Calculations on an Al atom (bonded to 3 H and N, and to 3 Ru of the surface) of intact adsorbed AlH3(NMe3) on Ru(0001) slab with H adatoms in threefold fcc sites at full monolayer coverage (adsorbed at an areal density of 0.99/nm²) with r2SCAN+rVV10 yield a length of the shortest aluminum–hydrogen bond of 1.59 Å, a longest Al–H bond length of 1.79 Å, an Al-N bond distance of 2.12 Å, a minimum Al–Ru bond distance to the substrate of 2.59 Å, a longest adsorbate–surface Al–Ru bond of 2.71 Å and a vertical position with respect to the top non-H surface atom prior to adsorption of 2.3 Å.